PBEsol gives a neutral Ti vacancy (next to 6 C) in Ti2CN (R-3m) (32-atom cell) a density of states N(E) averaged over approximately E_F ± 0.4 eV of 0.295 states/eV per atom.

LDA gives the (100) surface of Zr2N (P42/mnm) (13.4 Å film) (remark: doubtful: it includes the strain energy of another functional's geometry) a surface formation energy of 2.78 J m⁻².

PBEsol predicts that the (010) surface of WNbO4 (Cmmm) (14.1 Å film) has a surface formation energy of 1.19 J m⁻².

In the lab, bulk Mn3Ge (phase not stated) shows a band gap of 0 eV (a metal, no gap). PBE gives a (1 1 0)-oriented D03 Mn₃Ge surface (8.0 Å film) (remark: doubtful) a calculated band gap of 0.00 eV.